First-principles data

According to r2SCAN meta-GGA, TlCd₃Ba₄ (space group #139) has an ωp of 3.41 eV, a r.m.s. Fermi speed of 5.00 ×10⁵ m/s, a ρ0 × λ of 22.4 ×10⁻¹⁶ Ω m², a minimum plasma energy ħω_p of 3.40 eV, a Drude plasma energy (maximum over directions) of 3.42 eV and a ρ × λ (best axis) of 22.1 ×10⁻¹⁶ Ω m². At the r2SCAN meta-GGA level, Ca2Al3Ge (space group Pmm2) shows an ωp of 3.69 eV, a r.m.s. Fermi speed of 5.73 ×10⁵ m/s, a ρ0 × λ of 21.9 ×10⁻¹⁶ Ω m², a minimum plasma energy ħω_p of 3.36 eV, a Drude plasma energy (maximum over directions) of 4.04 eV and a ρ × λ (best axis) of 18.1 ×10⁻¹⁶ Ω m².